Rh adatom on a free-standing InSe monolayer containing a single top-layer Se vacancy; HSE06+rVV10 on r2SCAN+rVV10 geometries (remark: not checked against measurements; a trap on the path costs more to leave; from below, a trap on the path costs more to leave; this method shows no barrier at that structure); crossing barrier from the lower face to the upper face, with the landed adatom as initial state -0.02 eV
single Re atom on freestanding pristine monolayer 1T-PtSe2; rev-vdW-DF2 on r2SCAN+rVV10 geometries (remark: not checked against measurements; may not be converged; a trap on the path costs more to leave); penetration barrier through the sheet from the landing site 0.05 eV
single K atom on free-standing graphene with a four-atom hole made by removing one C and the three atoms bonded to it, whose 6 rim atoms each carry one H; HSE06+rVV10 on r2SCAN+rVV10 geometries (remark: not checked against measurements); penetration barrier through the sheet from the landing site 1.53 eV
one Al atom on a free-standing 1H-MoS2 monolayer with an S tetravacancy, two adjacent sites vacant in both the top and bottom faces; rev-vdW-DF2 on r2SCAN+rVV10 geometries (remark: not checked against measurements; a trap on the path costs more to leave; leaving the opening costs more); penetration barrier through the sheet from the landing site 1.08 eV
one calcium atom on an unsupported, defect-free monolayer of 1H-MoTe2; RPBE on r2SCAN+rVV10 geometries (remark: not checked against measurements; assumes that the spin changes freely); penetration barrier through the sheet from the landing site 2.07 eV
one Rh atom on free-standing graphene with a six-atom hole (one ring); r2SCAN+rVV10 (remark: not checked against measurements; the atom falls into the opening, which then holds it; leaving the opening costs more); penetration barrier through the sheet from the landing site 0.00 eV
Mo single atom on free-standing 1L h-BN with a four-atom vacancy cluster (one N plus three neighbours) terminated by 6 H, one per rim atom; r2SCAN+rVV10 (remark: not checked against measurements; assumes that the spin changes freely); penetration barrier through the sheet from the landing site 1.90 eV
Au adatom on free-standing 1H-MoSe2 monolayer with a Mo monovacancy; RPBE on r2SCAN+rVV10 geometries (remark: not checked against measurements; leaving the opening costs more); penetration barrier through the sheet from the landing site 0.01 eV
one Cr atom on defect-free freestanding single-layer GaSe; HSE06+rVV10 on r2SCAN+rVV10 geometries (remark: not checked against measurements; a trap on the path costs more to leave); penetration barrier through the sheet from the landing site 0.75 eV
one Li atom on a free-standing trigonal-prismatic (1H) WS2 monolayer lacking one S atom in the upper face and the S atom directly beneath it; HSE06+rVV10 on r2SCAN+rVV10 geometries (remark: not checked against measurements; the path crosses beside the opening); penetration barrier through the sheet from the landing site 5.10 eV
one Fe atom on free-standing monolayer 1H-MoS2 with Re in place of one Mo; RPBE on r2SCAN+rVV10 geometries (remark: not checked against measurements); penetration barrier through the sheet from the landing site 2.19 eV
free-standing defect-free graphene with one Pd adatom, at 4% biaxial tensile strain; r2SCAN+rVV10 (remark: not checked against measurements); penetration barrier through the sheet from the landing site 9.32 eV
single Fe atom on freestanding 1T-HfSe2 monolayer with two Se vacancies at nearest sites on opposite faces; RPBE on r2SCAN+rVV10 geometries (remark: not checked against measurements; the empty opening is metastable; assumes that the spin changes freely); penetration barrier through the sheet from the landing site 1.07 eV
one scandium atom on an unsupported, defect-free monolayer of 1H-MoSe2; RPBE on r2SCAN+rVV10 geometries (remark: not checked against measurements; a trap on the path costs more to leave; assumes that the spin changes freely); penetration barrier through the sheet from the landing site 1.27 eV
Ga adatom on freestanding h-BN monolayer with a one-ring, six-atom pore, 6 rim atoms each bonded to one H; RPBE on r2SCAN+rVV10 geometries (remark: not checked against measurements); penetration barrier through the sheet from the landing site 0.80 eV; through-plane migration barrier across the sheet from the deepest site 0.98 eV
one Ru atom on free-standing monolayer h-BN with a four-atom hole (one N and its three neighbours) whose 6 rim atoms each carry one H; RPBE on r2SCAN+rVV10 geometries (remark: not checked against measurements; assumes that the spin changes freely); penetration barrier through the sheet from the landing site 0.75 eV
single Cu atom on freestanding 1T-HfSe2 monolayer with two Se vacancies at nearest sites on opposite faces; rev-vdW-DF2 on r2SCAN+rVV10 geometries (remark: not checked against measurements; the empty opening is metastable; leaving the opening costs more); penetration barrier through the sheet from the landing site 0.51 eV
lone Ta atom on a substrate-free h-BN monolayer having a single vacancy at an B site; HSE06+rVV10 on r2SCAN+rVV10 geometries (remark: not checked against measurements; assumes that the spin changes freely; leaving the opening costs more); penetration barrier through the sheet from the landing site 1.21 eV
one Mg atom on a free-standing trigonal-prismatic (1H) WSe2 monolayer lacking one Se atom in the upper face and the Se atom directly beneath it; rev-vdW-DF2 on r2SCAN+rVV10 geometries (remark: not checked against measurements); penetration barrier through the sheet from the landing site 2.67 eV
one Ag atom on free-standing graphene with a 555-777 divacancy; RPBE on r2SCAN+rVV10 geometries (remark: not checked against measurements); penetration barrier through the sheet from the landing site 6.35 eV
single Cd atom on suspended single-layer 1H-WSe2 with one V_Se in the top face; HSE06+rVV10 on r2SCAN+rVV10 geometries (remark: not checked against measurements); permeation barrier through the sheet from the upper side, relative to the adsorption site where the atom lands 5.39 eV; crossing barrier from the lower face to the upper face, with the landed adatom as initial state 4.96 eV
lone Co atom on a substrate-free h-BN monolayer having a single vacancy at an N site; HSE06+rVV10 on r2SCAN+rVV10 geometries (remark: not checked against measurements; leaving the opening costs more); permeation barrier through the sheet from the upper side, relative to the adsorption site where the atom lands 3.35 eV; crossing barrier from the lower face to the upper face, with the landed adatom as initial state 3.36 eV
Cd adatom on free-standing 1H-WS2 monolayer with a W monovacancy; r2SCAN+rVV10 (remark: not checked against measurements; the atom falls into the opening, which then holds it; leaving the opening costs more); penetration barrier through the sheet from the landing site 0.00 eV
single Mg atom on suspended h-BN monolayer with a tetravacancy centred on one N whose 6 edge atoms are substituted by O; HSE06+rVV10 on r2SCAN+rVV10 geometries (remark: not checked against measurements; the saddle is unconfirmed); penetration barrier through the sheet from the landing site 1.02 eV